According to r2SCAN meta-GGA, As replacing O in sapphire (Al2O3) (total magnetization (μB): 1 for q = 0, 0 for q = -1) has a configuration coordinate displacement ΔQ for the 0/-1 transition of 1.25 amu^½ Å and a max. atomic displacement, 0/-1 of 0.12 Å. At the HSE06 hybrid DFT level, O interstitial near the amorphous La2O3/amorphous SiO2 interface (in a-La2O3 2.7 Å from interface 1, nearest neighbours 2 La + 1 O when q = 0, 3 La + 1 Si when q = -2) (remark: one site in one model; includes a wider rearrangement of the stack; the defect moves or rebonds away from this site; not converged with the cell's size; this method missed its lab check; includes rebonding) shows a configuration coordinate displacement ΔQ for the 0/-2 transition of 12.1 amu^½ Å. According to r2SCAN meta-GGA, Ag replacing Zr in monoclinic O2Zr (spin magnetic moments of 1 and 0 μB in charge states +2 and +1, respectively, metastable in charge state +1) (remark: the same atoms are lower as another defect; one charge would lose its carrier to a band) has a configuration coordinate displacement ΔQ for the +2/+1 transition of 1.92 amu^½ Å and a max. atomic displacement, +2/+1 of 0.15 Å. At the DD-r2SCAN level, Re on Ti's site in tetragonal SrTiO3 (space group I4/mcm) (net spin 0 μB at charge +3 and 1 μB at charge +2) (remark: depends on the cell's size; may include a distortion of the host itself) shows a configuration coordinate displacement ΔQ for the +3/+2 transition of 1.64 amu^½ Å and a max. atomic displacement, +3/+2 of 0.09 Å. At the DD-r2SCAN level, the Bi–C complex (Bi_Ge–C_Ge) in diamond-cubic Ge (space group Fd-3m, no. 227) (total magnetization (μB): 1 for q = 0, 0 for q = -1) shows a configuration coordinate displacement ΔQ for the 0/-1 transition of 1.80 amu^½ Å and a max. atomic displacement, 0/-1 of 0.25 Å. At the HISS level, Ga on Zn's site next to a vacancy of In in InGaZnO4 (space group P2/m) (with its cations ordered, on the In site with 6 O neighbours at a mean 2.19 Å, net spin 2 μB at charge +2 and 1 μB at charge +1) (remark: the same atoms are lower as another defect) shows a configuration coordinate displacement ΔQ for the +2/+1 transition of 3.09 amu^½ Å and a max. atomic displacement, +2/+1 of 0.21 Å. At the HSE06 hybrid DFT level, Ca replacing Y in cubic O3Y2 (space group Ia-3, no. 206) (6-fold O-coordinated Y site, mean distance 2.28 Å, total magnetic moment 1 μB for q = 0 and 0 μB for q = -1) (remark: the same atoms are lower as another defect) shows a configuration coordinate displacement ΔQ for the 0/-1 transition of 2.66 amu^½ Å and a max. atomic displacement, 0/-1 of 0.15 Å. According to DD-r2SCAN, P replacing Si in N2OSi2 (space group Cmc21, no. 36) (total magnetization (μB): 0 for q = -1, 1 for q = -2) (remark: it has rearranged away from the named sites; one charge is never the lowest (negative U)) has a configuration coordinate displacement ΔQ for the -1/-2 transition of 4.83 amu^½ Å and a max. atomic displacement, -1/-2 of 0.63 Å. At the DD-r2SCAN level, Rh replacing Hf in ordered Hf0.5Zr0.5O2 (space group Pc, no. 7) (total magnetization (μB): 1 for q = 0, 0 for q = -1) shows a configuration coordinate displacement ΔQ for the 0/-1 transition of 1.78 amu^½ Å and a max. atomic displacement, 0/-1 of 0.16 Å. According to HSE06 hybrid DFT, the C–La complex (C_O–La_Hf) in baddeleyite-type HfO2 (O sublattice position coordinated by 4 Hf atoms, mean separation 2.20 Å, total spin magnetization 0 μB (charge state -1), 1 μB (charge state -2), metastable state of the -2 defect) has a configuration coordinate displacement ΔQ for the -1/-2 transition of 5.68 amu^½ Å and a max. atomic displacement, -1/-2 of 0.53 Å. At the HISS level, the C–Cu complex (C_O–Cu_i) in quartz (O2Si) (space group P3221, no. 154) (spin magnetic moments of 1 and 0 μB in charge states 0 and -1, respectively, metastable in charge state -1) shows a configuration coordinate displacement ΔQ for the 0/-1 transition of 2.08 amu^½ Å and a max. atomic displacement, 0/-1 of 0.24 Å. According to r2SCAN meta-GGA, N on Si's site next to Sn on Si's site in diamond cubic Si (space group Fd-3m) (net spin 1 μB at charge 0 and 0 μB at charge -1) has a configuration coordinate displacement ΔQ for the 0/-1 transition of 2.24 amu^½ Å and a max. atomic displacement, 0/-1 of 0.31 Å. According to HISS, Nb replacing In in ZB InP (total magnetization (μB): 0 for q = +2, 1 for q = +1) has a configuration coordinate displacement ΔQ for the +2/+1 transition of 1.60 amu^½ Å and a max. atomic displacement, +2/+1 of 0.06 Å. At the r2SCAN meta-GGA level, N on C's site next to O on C's site in 4H-SiC (space group P63mc) (on the hexagonal site of C and the quasi-cubic site of C, net spin 1 μB at charge 0 and 0 μB at charge -1, in a metastable form at charge -1) (remark: one charge is never the lowest (negative U); one charge would lose its carrier to a band) shows a configuration coordinate displacement ΔQ for the 0/-1 transition of 2.63 amu^½ Å and a max. atomic displacement, 0/-1 of 0.29 Å. At the DD-r2SCAN level, Ir replacing Ti in rutile O2Ti (total magnetization (μB): 0 for q = -1, 1 for q = -2) (remark: depends on the cell's size) shows a configuration coordinate displacement ΔQ for the -1/-2 transition of 2.26 amu^½ Å and a max. atomic displacement, -1/-2 of 0.09 Å. According to DD-r2SCAN, the Ca–vacancy complex (Ca_Ga–Va_O) in monoclinic Ga2O3 (O site with 3 Ga neighbours at a mean 1.91 Å and Ga site with 6 O neighbours at a mean 2.00 Å, magnetic moment 1 μ_B at q = 0 and 0 μ_B at q = -1, metastable configuration at q = -1) (remark: one charge is never the lowest (negative U)) has a configuration coordinate displacement ΔQ for the 0/-1 transition of 4.20 amu^½ Å and a max. atomic displacement, 0/-1 of 0.34 Å. According to DD-r2SCAN, Fe replacing Ge in tetragonal GeO2 (total magnetization (μB): 3 for q = +1, 2 for q = 0) has a configuration coordinate displacement ΔQ for the +1/0 transition of 1.03 amu^½ Å and a max. atomic displacement, +1/0 of 0.05 Å. At the HSE06 hybrid DFT level, S on C's site next to a vacancy of C in C (space group Fd-3m) (net spin 1 μB at charge -1 and 0 μB at charge -2) shows a configuration coordinate displacement ΔQ for the -1/-2 transition of 0.45 amu^½ Å and a max. atomic displacement, -1/-2 of 0.04 Å. According to HSE06+D3(BJ), an O vacancy near the interface of amorphous SiO2 on monolayer MoS2 (3.5 Å into the amorphous SiO2 from interface 2, at a site bonded to 2 Si) (remark: one site in one model; a metastable level; includes a wider rearrangement of the stack; not converged with the cell's size; this method missed its lab check; includes rebonding) has a configuration coordinate displacement ΔQ for the +1/0 transition of 18.4 amu^½ Å. At the HSE06 hybrid DFT level, an O vacancy near the interface of SiO2 on the polar faces of Al0.25Ga0.75N (1.4 Å into the amorphous SiO2 from interface 1, the metal face, (0001), of Al0.25Ga0.75N against SiO2, at a site bonded to 1 Ga + 2 Si) (remark: one site in one model; includes a wider rearrangement of the stack; not converged with the cell's size; this method missed its lab check; includes rebonding) shows a configuration coordinate displacement ΔQ for the 0/-2 transition of 10.9 amu^½ Å. At the HSE06 hybrid DFT level, F replacing Te in zinc-blende CdTe (space group F-43m, no. 216) (total magnetization (μB): 1 for q = 0, 0 for q = -1) (remark: one charge is never the lowest (negative U); it has rearranged away from the named sites) shows a configuration coordinate displacement ΔQ for the 0/-1 transition of 8.68 amu^½ Å and a max. atomic displacement, 0/-1 of 0.48 Å. According to HSE06 hybrid DFT, Os replacing Zn in wurtzite OZn (total magnetization (μB): 1 for q = +3, 0 for q = +2) has a configuration coordinate displacement ΔQ for the +3/+2 transition of 2.35 amu^½ Å and a max. atomic displacement, +3/+2 of 0.14 Å. At the r2SCAN meta-GGA level, the Sn–H complex (Sn_Ga–H_i) in hexagonal GaN (spin magnetic moments of 1 and 0 μB in charge states +1 and 0, respectively, metastable in charge state +1) (remark: one charge is never the lowest (negative U)) shows a configuration coordinate displacement ΔQ for the +1/0 transition of 1.89 amu^½ Å and a max. atomic displacement, +1/0 of 0.23 Å. According to r2SCAN meta-GGA, Sc on Al's site next to interstitial H in wurtzite AlN (space group P63mc) (net spin 0 μB at charge +1 and 1 μB at charge 0, in a metastable form at charge +1) (remark: one charge is never the lowest (negative U)) has a configuration coordinate displacement ΔQ for the +1/0 transition of 2.43 amu^½ Å and a max. atomic displacement, +1/0 of 1.04 Å.